Zn2HfO4 (space group C2/m) was studied in r²SCAN, where its formation energy equals -2.49 eV/atom.